DFT-PBEsol run on YTiAl2O6 (R3, No. 146), substitutional Pb impurity at the Al site (site 1 of 2), Pb doping level: 25% finished: net spin moment of the cell = 1 μB